1. sarcopside Fe3(PO4)2 (space group P2_1/c): r2SCAN+U (remark: the magnetic order is undecided) max. atomic moment 3.49 μ_B, net magnetization 0.31 T, energy advantage of parallel spin alignment over the best alternative arrangement -9 meV per magnetic atom
2. Fe6GeB2 (space group Immm): r2SCAN max. atomic moment 2.64 μ_B, net magnetization 1.78 T, magnitude of the spin polarisation P at the Fermi energy 42 %, energy advantage of parallel spin alignment over the best alternative arrangement 85 meV per magnetic atom
3. La4MgMo2O12 (space group P-1): HSE06 max. atomic moment 0.46 μ_B, net magnetization 0.00 T, energy advantage of parallel spin alignment over the best alternative arrangement -2 meV per magnetic atom
4. Nd2Mn3Cu9As7 (space group P-6): r2SCAN (remark: 4f moments left out; the magnetic order is undecided) max. atomic moment 4.12 μ_B, net magnetization 0.17 T, magnitude of the spin polarisation P at the Fermi energy 6 %, energy advantage of parallel spin alignment over the best alternative arrangement -108 meV per magnetic atom
5. NiS3O9 (space group Cc): r2SCAN+U max. atomic moment 1.74 μ_B, net magnetization 0.00 T, energy advantage of parallel spin alignment over the best alternative arrangement -2 meV per magnetic atom
6. Mg5VO6 (space group C2/m): HSE06 max. atomic moment 2.23 μ_B, net magnetization 0.00 T, energy advantage of parallel spin alignment over the best alternative arrangement -4 meV per magnetic atom
7. Fe2Cd (space group Fd-3m): r2SCAN max. atomic moment 2.82 μ_B, net magnetization 1.41 T, magnitude of the spin polarisation P at the Fermi energy 57 %, energy advantage of parallel spin alignment over the best alternative arrangement 50 meV per magnetic atom
8. Mg8V5O16 (space group P1): r2SCAN+U (remark: the magnetic order is undecided) max. atomic moment 1.50 μ_B, net magnetization 0.00 T, energy advantage of parallel spin alignment over the best alternative arrangement -27 meV per magnetic atom
9. ScV2O6 (space group Pnc2): r2SCAN+U (remark: the magnetic order is undecided) max. atomic moment 0.71 μ_B, net magnetization 0.13 T, energy advantage of parallel spin alignment over the best alternative arrangement 0.0 meV per magnetic atom
10. LaNiIO6 (space group P312): r2SCAN max. atomic moment 1.65 μ_B, net magnetization 0.00 T, energy advantage of parallel spin alignment over the best alternative arrangement -1 meV per magnetic atom
11. NiTaO4 (space group I4_1md): r2SCAN+U max. atomic moment 1.17 μ_B, net magnetization 0.18 T, energy advantage of parallel spin alignment over the best alternative arrangement 38 meV per magnetic atom
12. PbNiF6 (space group R-3): r2SCAN max. atomic moment 1.70 μ_B, net magnetization 0.00 T, energy advantage of parallel spin alignment over the best alternative arrangement -5 meV per magnetic atom
13. Ti3V2Mn3 (space group Immm): r2SCAN max. atomic moment 1.74 μ_B, net magnetization 0.00 T, magnitude of the spin polarisation P at the Fermi energy 0.00 %
14. NiFe2O4 (space group P4122): r2SCAN+U max. atomic moment 3.94 μ_B, net magnetization 0.32 T, energy advantage of parallel spin alignment over the best alternative arrangement -208 meV per magnetic atom [experiment: NiFe2O4 (inverse spinel, Fd-3m): ordered moment 4.86 μB (for Fe, tetrahedral A site, neutron diffraction); NiFe2O4 (spinel, Fd-3m): saturation magnetisation 0.34 T (saturation)]
15. MnFeO(PO4) (space group Pnma): r2SCAN max. atomic moment 4.00 μ_B, net magnetization 0.00 T, energy advantage of parallel spin alignment over the best alternative arrangement -199 meV per magnetic atom
16. Ni4Ir (space group I4/mmm): r2SCAN max. atomic moment 0.83 μ_B, net magnetization 0.73 T, magnitude of the spin polarisation P at the Fermi energy 58 %, energy advantage of parallel spin alignment over the best alternative arrangement 29 meV per magnetic atom